| Crystal | Space group | Functional | Result |
|---|---|---|---|
| LiAgI2 | I41/amd | a fit to the RPA's screening (on r2SCAN's bands) | range-separation parameter 1.20 Å⁻¹ |
| Rb₄LiAgO₄ (rubidium lithium silver oxide) | No. 12 | hybrid DFT (HSE06) | calculated min. direct gap 3.00 eV |
| BeGa₂Te₄ (beryllium gallium telluride) | No. 82 | DFT (r2SCAN) | formation energy per atom -0.43 eV per atom |
| ZnSb₂Te₄ | No. 227 | DFT (r2SCAN) | formation energy per atom -0.16 eV per atom |
| MnSbF₈ | No. 65 | r2SCAN+U+rVV10 | average volume per atom 12.2 Å³/atom |
| Mg-Cu-Ag-Be compound MgCuAgBe₃ | No. 160 | DFT (r2SCAN) | shear modulus G 96 GPa; Young's modulus (Y) 225 GPa |
| Sc2ClF5 | Amm2 | r2SCAN+rVV10 | calculated electronic band gap 4.89 eV |
| Zr₃V₃Si₂B | No. 189 | DFT (r2SCAN) | formation energy per atom -0.66 eV per atom |